With r2SCAN and r2SCAN+rVV10, we obtain for Cd2TeS [I-42d] an ion-clamped dielectric constant of 6.61, a vibrational part of the static dielectric constant of 3.51, an index of refraction (n) of 2.57, an optical birefringence of 0.019, a normal-incidence reflectivity from ε∞ of 0.193 and an electronic polarisability of 18.3 Å³ per formula unit. Calculations on Mo3Te2Se4 [P3m1] with HSE yield an ion-clamped dielectric constant of 13.0, an index of refraction (n) of 3.61, an optical birefringence of 1.609, a normal-incidence reflectivity from ε∞ of 0.321 and an electronic polarisability of 39.4 Å³ per formula unit. With HSE, we obtain for La2NiO4 [Cmce] an ion-clamped dielectric constant of 4.60, an index of refraction (n) of 2.15, an optical birefringence of 0.092, a normal-incidence reflectivity from ε∞ of 0.133 and an electronic polarisability of 12.4 Å³ per formula unit. With HSE, we obtain for BiCu2O4 (bismuth copper oxide) [I41/a] an ion-clamped dielectric constant of 7.69, an index of refraction (n) of 2.77, an optical birefringence of 0.409, a normal-incidence reflectivity from ε∞ of 0.221 and an electronic polarisability of 13.4 Å³ per formula unit.